1. reaction 3 Rh(acac)3(g) + 4/3 Si3H8(g) → Rh3Si4(s) + 9 CH3CCH(g) + 63/8 CH2CO(g) + 9/4 CO2(g) + 16/3 H2(g) + 45/8 H2O(g), acac: acetylacetonate: RPBE//rev-vdW-DF2 (remark: this method missed its lab check, putting depositions too far uphill) ΔEel for the reaction 16.31 eV, reaction free energy ΔG(T = 200 °C, pi = 1 bar for each gas) -5.48 eV, reaction free energy ΔG(T = 300 °C, pi = 1 bar for each gas) -9.53 eV, reaction free energy ΔG(T = 400 °C, pi = 1 bar for each gas) -13.55 eV